DFT results

With r²SCAN+rVV10, we obtain for ZnSe2 in P42/m a shear modulus of elasticity of 10 GPa and a Young modulus of 26 GPa. Calculations on Zr<sub>26</sub>Li<sub>12</sub>N<sub>39</sub> in P-3 with DFT-r2SCAN yield a shear modulus of elasticity of 79 GPa and a Young modulus of 198 GPa. With r²SCAN+rVV10, we obtain for Sc<sub>2</sub>SiAs in Cmcm a shear modulus of elasticity of 63 GPa and a Young modulus of 156 GPa. Calculations on Th2Si3S in Cmcm with DFT (LDA) yield a shear modulus of elasticity of 58 GPa and a Young modulus of 149 GPa. Calculations on HgAg<sub>2</sub>SiTe<sub>2</sub>Se<sub>2</sub> in C2 with r²SCAN+rVV10 yield a shear modulus of elasticity of 12 GPa and a Young modulus of 32 GPa. Calculations on K12Cd6Te11 in Cm with r²SCAN+rVV10 yield a shear modulus of elasticity of 7 GPa and a Young modulus of 18 GPa. Calculations on K2NiF4-type SnBa<sub>2</sub>O<sub>4</sub> with r²SCAN+rVV10 yield a shear modulus of elasticity of 57 GPa and a Young modulus of 147 GPa. With r²SCAN+rVV10, we obtain for KTi5O4 in P63mc a shear modulus of elasticity of 115 GPa and a Young modulus of 282 GPa.